DFT results

1. ordered Mg0.5Zn0.5O [Pna21]: BEEF-vdW (remark: doubtful: it includes the strain energy of another functional's geometry) formation enthalpy -2.12 eV/atom